First-principles data

formula, system, method, remark, result
"amorphous multicomponent oxide with In, Ga and Zn cations in a mole ratio of 3:2:1", "O atom (bonded to 3 In; 2.72 Å from the defect) at an O vacancy holding one H (charge -1; as H on metal; the missing O was bonded to 4 In; nearest metals In at 1.9 Å, In at 2.1 Å, In at 2.4 Å, In at 2.9 Å and Ga at 3.5 Å)", r²SCAN, "such values missed their lab check; a learned potential made the glass; it may ionize in a larger cell; metals trap two of the electrons, and in HSE06 such forms are almost never as stable as charge +1", quadrupole coupling C_Q of ¹⁷O 6.25 MHz; field-gradient asymmetry η 0.21
amorphous In-Ga oxide (In:Ga = 2:1), "O atom (bonded to 1 In and 2 Ga at 1.86 to 2.15 Å) (the higher in coupling of 2 such), defect-free, quenched sample 4", r²SCAN with semicore states, such values missed their lab check; a learned potential made the glass, quadrupole coupling C_Q of ¹⁷O 6.29 MHz
low-density amorphous structure of InGaZnO4 at 5.53 grams per cubic centimetre, "O atom (bonded to 2 In, 1 Ga and 1 Zn; 2.89 Å from the defect) at interstitial H (charge +1; as a hydroxyl; nearest metals In at 2.5 Å, In at 2.6 Å, Ga at 2.9 Å, In at 3.2 Å and In at 3.5 Å)", HSE06 on r²SCAN geometries, such values missed their lab check; a learned potential made the glass, quadrupole coupling C_Q of ¹⁷O 1.01 MHz
amorphous gallium-zinc oxide (2:1 Ga:Zn), "O atom (bonded to 1 Ga and 2 Zn; 2.82 Å from the defect) at an O vacancy (charge +2; the missing O was bonded to 2 Ga and 1 Zn; nearest metals Ga at 1.8 Å, Zn at 2.3 Å, Ga at 2.4 Å, Ga at 3.1 Å and Ga at 3.1 Å)", LAK on r²SCAN geometries, such values missed their lab check; a learned potential made the glass, quadrupole coupling C_Q of ¹⁷O 4.11 MHz
amorphous indium-gallium oxide (1:2 In:Ga), "O atom (bonded to 1 In and 3 Ga; 2.84 Å from the defect) at an O vacancy holding one H (charge -1; as H on metal; the missing O was bonded to 3 In and 1 Ga; nearest metals Ga at 1.8 Å, In at 2.2 Å, In at 2.4 Å, In at 2.7 Å and Ga at 2.8 Å)", LAK on r²SCAN geometries, "such values missed their lab check; a learned potential made the glass; metals trap two of the electrons, and in HSE06 such forms are almost never as stable as charge +1; includes a lasting rearrangement of the glass", quadrupole coupling C_Q of ¹⁷O 4.31 MHz
amorphous indium-zinc oxide (1:2 In:Zn), "O atom (bonded to 2 In and 2 Zn; 2.83 Å from the defect) at an O vacancy holding one H (charge -1; as H on metal; the missing O was bonded to 4 Zn; nearest metals Zn at 1.6 Å, Zn at 1.6 Å, Zn at 1.8 Å, Zn at 2.1 Å and Zn at 3.3 Å)", r²SCAN, "such values missed their lab check; a learned potential made the glass; it may ionize in a larger cell; metals trap two of the electrons, and in HSE06 such forms are almost never as stable as charge +1", quadrupole coupling C_Q of ¹⁷O 2.59 MHz; field-gradient asymmetry η 0.56
amorphous In-Ga-Zn oxide (In:Ga:Zn = 2:1:3), "O atom (bonded to 1 In, 1 Ga and 2 Zn; 3.41 Å from the defect) at an O vacancy (charge 0; the missing O was bonded to 2 In and 1 Zn; nearest metals Zn at 1.3 Å, In at 2.1 Å, In at 2.2 Å, Ga at 2.9 Å and Ga at 3.0 Å)", LAK on r²SCAN geometries, such values missed their lab check; a learned potential made the glass, quadrupole coupling C_Q of ¹⁷O -2.88 MHz
amorphous In-Ga-Zn oxide (In:Ga:Zn = 2:3:1), "O atom (bonded to 1 In and 2 Zn at 1.92 to 2.06 Å), defect-free, quenched sample 6", LAK on r²SCAN geometries, such values missed their lab check; a learned potential made the glass, quadrupole coupling C_Q of ¹⁷O 3.52 MHz
"amorphous multicomponent oxide with In, Ga and Zn cations in a mole ratio of 2:1:2", "O atom (bonded to 1 In, 1 Ga and 1 Zn; 3.59 Å from the defect) at interstitial H (charge +1; as a hydroxyl; nearest metals In at 2.6 Å, In at 2.7 Å, Ga at 2.7 Å, In at 2.8 Å and In at 3.0 Å)", LAK on r²SCAN geometries, such values missed their lab check; a learned potential made the glass, quadrupole coupling C_Q of ¹⁷O 5.49 MHz
amorphous In-Ga-Zn oxide (In:Ga:Zn = 1:4:1), "O atom (bonded to 1 In, 1 Ga and 1 Zn; 3.20 Å from the defect) at an O vacancy (charge +2; the missing O was bonded to 2 Ga and 1 Zn; nearest metals Zn at 2.0 Å, Ga at 2.3 Å, Ga at 2.6 Å, In at 3.0 Å and Ga at 3.7 Å)", r²SCAN, such values missed their lab check; a learned potential made the glass; includes a lasting rearrangement of the glass, quadrupole coupling C_Q of ¹⁷O 5.59 MHz; field-gradient asymmetry η 0.75
amorphous In-Zn oxide (In:Zn = 5:1), "O atom (bonded to 2 In and 1 Zn; 2.78 Å from the defect) at an O vacancy holding one H (charge -1; as H on metal; the missing O was bonded to 3 In; nearest metals In at 1.9 Å, In at 2.0 Å, In at 3.4 Å, In at 3.5 Å and Zn at 3.5 Å)", r²SCAN, "such values missed their lab check; a learned potential made the glass; it may ionize in a larger cell; metals trap two of the electrons, and in HSE06 such forms are almost never as stable as charge +1", quadrupole coupling C_Q of ¹⁷O 4.47 MHz; field-gradient asymmetry η 0.31
amorphous gallium-zinc oxide (5:1 Ga:Zn), "O atom (bonded to 3 Ga; 2.81 Å from the defect) at an O vacancy (charge +2; the missing O was bonded to 3 Ga; nearest metals Ga at 1.9 Å, Ga at 2.2 Å, Ga at 2.3 Å, Ga at 3.0 Å and Ga at 3.5 Å)", LAK on r²SCAN geometries, such values missed their lab check; a learned potential made the glass, quadrupole coupling C_Q of ¹⁷O 4.19 MHz
amorphous indium-gallium oxide (1:5 In:Ga), "O atom (bonded to 3 Ga; 2.65 Å from the defect) at an O vacancy holding two H (charge 0; as two H on metals; the missing O was bonded to 3 Ga; nearest metals Ga at 1.9 Å, Ga at 1.9 Å, Ga at 2.1 Å, Ga at 3.1 Å and Ga at 3.6 Å)", r²SCAN, such values missed their lab check; a learned potential made the glass, quadrupole coupling C_Q of ¹⁷O 5.55 MHz; field-gradient asymmetry η 0.28